Computed values

| compound | system | theory | remark | fragmentation energy into adsorbed clusters of 4 and 2 atoms [eV] | fragmentation energy into adsorbed clusters of 3 and 3 atoms [eV] |
|---|---|---|---|---|---|
| Cu 6-mer on clean Ge(100) reconstructed p(2×2) with buckled dimers | minimum-energy configuration found, non-reacted with the surface | GGA-PBEsol | the same calculation in r2SCAN+rVV10 missed its lab check; an atom lies within the surface; includes a change of depth between the clusters; rests on an intact structure that is metastable against reacting with the surface | 0.12 | 0.08 |